DFT results

SnNiPd in P2₁/m by HSE06 -> V/N 16 A^3/atom
AlSc₅N₆ in Cmmm by HSE06 -> V/N 11 A^3/atom
Ni3AuSn2Sb in P1 by HSE06 -> V/N 17 A^3/atom
In₄K₃RbSb₄H₄ in R3m by HSE06 -> V/N 30 A^3/atom